compound & space group & case & functional & remark & result \\
\hline
Nb$_3$Ru$_5$Co$_2$Ag$_2$ & No. 6 & $\mathrm{C_{i}}$[0], 24-atom cell, from the pure elements & hybrid DFT (HSE06) & doubtful: it includes the strain energy of another functional's geometry & formation enthalpy 1.21 eV \\
(11$\bar{2}$0)-oriented FePt$_3$Ni$_3$ surface & No. 160 & 5.3 Å film & DFT-PBEsol & - & work function Φ 4.99 eV \\
CuAgIrBr$_6$ & No. 146 & - & DFT (LDA) & - & magnetic moment per atom 0.06 μB per atom \\
La$_4$Bi$_2$AsN$_2$ & No. 12 & - & DFT (r2SCAN) & doubtful & near-Fermi-level density of states (DOS, window half-width ≈ 0.2 eV) 0.265 states/eV per atom \\